First-principles data

DFT-HSE06 gives Al7AsSb6 (I-4m2) an average electron effective mass of 0.25 m_e. DFT-PBEsol gives KAlSe$_{2}$ (I4/mcm) (+1.2% (001) biaxial strain) an average electron effective mass of 0.22 m_e. DFT-PBEsol predicts that Cd$_{4}$Te$_{3}$Se (P$\bar{4}$3m) (-1.6% (001) biaxial strain) has an average electron effective mass of 0.05 m_e. DFT-r2SCAN gives hexagonal SrNiO3 (P63/mmc) (+1.5% uniaxial strain along [1-100]) (remark: doubtful) an average electron effective mass of 1.42 m_e. DFT-PBEsol gives Cs$_{2}$HfBr$_{5}$I (I4mm) (remark: doubtful) an average electron effective mass of 1.28 m_e. DFT-r2SCAN gives Mg$_{2}$HgCdSe$_{4}$ (P3) an average electron effective mass of 0.13 m_e. r2SCAN+D4 gives AgGaSO (Pc) (P1 configuration, 50% heteroatomic pairs) an average electron effective mass of 0.19 m_e. SCAN+rVV10 predicts that BiGaSO$_{6}$ (P312) has an average electron effective mass of 0.67 m_e. DFT-r2SCAN predicts that CdGa$_{4}$As$_{4}$Se (R3m) has an average electron effective mass of 0.05 m_e. mBEEF predicts that CaAl$_{2}$Te$_{4}$ (P$\bar{4}$2m) has an average electron effective mass of 0.25 m_e. DFT-r2SCAN gives CaPdSe₂O₆ (C2/c, No. 15) (remark: doubtful) an average electron effective mass of 3.96 m_e. DFT-r2SCAN gives Al$_{5}$P$_{2}$As$_{3}$ (Imm2) (remark: doubtful) an average electron effective mass of 0.32 m_e. r2SCAN+D3(BJ) gives Nb$_{3}$VS$_{10}$ (Pm) (remark: doubtful) an average electron effective mass of 0.46 m_e. MS1 gives InScGe$_{2}$O$_{7}$ (C2) (using the YScGe$_{2}$O$_{7}$ cell parameters) an average electron effective mass of 0.37 m_e. DFT-PBEsol predicts that Ba2AsTaO6 (Fm-3m) has an average electron effective mass of 0.67 m_e. rev-vdW-DF2 gives CSe (Pnma) (1 GPa) an average electron effective mass of 0.92 m_e.